{"formula": "MgPb₂S₂Se", "sg": "I4/mmm, no. 139", "case": "neutral vacancy on the lead sublattice, 30-atom cell, chemical potentials of the pure elements", "xc": "DFT (r2SCAN)", "E_f [eV]": 2.6}
{"formula": "ordered Ga₀.₆Al₀.₄P₀.₄As₀.₆", "sg": "C2, no. 5", "xc": "DFT (r2SCAN)", "lattice parameter a [Å]": 12.49, "cell parameter along the b axis [Å]": 5.588, "length of lattice vector c [Å]": 8.830}
{"formula": "ordered Zr₀.₅Ti₁.₅CS(112̄0) surface", "sg": "P3m1, no. 156", "case": "8.1 Å thick", "xc": "DFT (LDA)", "remark": "doubtful: it includes the strain energy of another functional's geometry", "surface formation energy [J m⁻²]": 2.7}
{"formula": "Ca2Pd4PAs3", "sg": "P-4m2", "case": "neutral Ca interstitial, 40-atom cell", "xc": "r2SCAN+SOC", "density of electronic states g(E) within roughly 0.4 eV on either side of the Fermi level [states/eV per atom]": 0.358}
{"formula": "zirconium cobalt silicide ZrCoSi", "sg": "Pnma, no. 62", "case": "(001)-oriented surface, 17.6 Å thick", "xc": "DFT (r2SCAN)", "average distance from each atom to its closest neighbor [Å]": 2.433, "distance between the top and bottom atomic planes of the slab [Å]": 16.45, "minimum distance between any two atoms [Å]": 2.241}
{"formula": "titanium vanadium tantalum germanide Ti₂VTa₃Ge₃", "sg": "Amm2, no. 38", "xc": "PBEsol+DMFT", "maximum PM-phase persistent d-shell moment [Bohr magnetons]": 0.447, "instantaneous d-shell moment (maximum over sites) [Bohr magnetons]": 1.886, "effective mass enhancement": 1.219}
{"formula": "ordered Ca₂AgIn₀.₅Ga₀.₅", "sg": "R3̄m, no. 166", "xc": "DFT (r2SCAN)", "density of electronic states g(E) within roughly 0.2 eV on either side of the Fermi level [states/eV per atom]": 0.593}
{"formula": "ordered Hg₀.₂Zn₀.₃Cd₀.₅S₀.₄Se₀.₆", "sg": "Cm, no. 8", "xc": "hybrid DFT (HSE06)", "calculated bandgap [eV]": 1.3}
{"formula": "calcium copper indium silicide Ca₃CuIn₃Si₂", "sg": "P31m, no. 157", "case": "neutral silicon-on-indium antisite defect, 27 atoms per supercell", "xc": "DFT (LDA)", "density of electronic states g(E) within roughly 0.4 eV on either side of the Fermi level [states/eV per atom]": 0.310}
{"formula": "Ca₈Sb₅Te", "sg": "I4̄, no. 82", "case": "neutral vacancy on the antimony sublattice (site 1 of 2), 28 atoms per supercell", "xc": "TM", "remark": "doubtful: the average over energy may be far from the value at the Fermi level itself, and can even change the other way", "density of electronic states g(E) within roughly 0.4 eV on either side of the Fermi level [states/eV per atom]": 0.108}
{"formula": "ordered PdAu₆Al₀.₅In₀.₅", "sg": "Cmmm, no. 65", "xc": "PET-OMAD-S (machine-learned potential)", "volume [Å³/atom]": 17}
{"formula": "Ru-Al compound RuAl₂", "sg": "I4/mmm, no. 139", "case": "palladium substitutional on ruthenium, 1 in every 16 substituted", "xc": "DFT (r2SCAN)", "lattice parameter a [Å]": 3.132, "length of lattice vector c [Å]": 8.428, "average nearest-neighbor distance at the 14-coordinate dopant site [Å]": 2.810, "ΔV/V (per-atom volumes) [%]": 0.435}
{"formula": "YZr3Al8", "sg": "P3m1", "case": "Na substituting for Zr (next to 12 Al, 3 Y and 1 Zr), 1 in 9", "xc": "DFT-PBEsol", "substitutional energy [eV]": 1.6}
{"formula": "Ba-Ag-Al compound BaAg₂Al₂", "sg": "P4/nmm, no. 129", "case": "(100)-oriented surface, 4.6 Å thick", "xc": "DFT-PBEsol", "density of electronic states g(E) within roughly 0.2 eV on either side of the Fermi level [states/eV per atom]": 0.664}
{"formula": "Pb₄CdSe₂Te₃", "sg": "Cm, no. 8", "case": "neutral tellurium-on-lead antisite defect (site 1 of 4), 30 atoms per supercell", "xc": "hybrid DFT (HSE06)", "calculated width of the largest electronic gap close to E_F [eV]": 0.861, "calculated energy separation between the highest filled and lowest empty states [eV]": 0.861}
{"formula": "hcp elemental silver", "case": "substitutional niobium, doped with 4.17% niobium", "xc": "r2SCAN+rVV10", "density of electronic states g(E) within roughly 0.4 eV on either side of the Fermi level [states/eV per atom]": 0.355}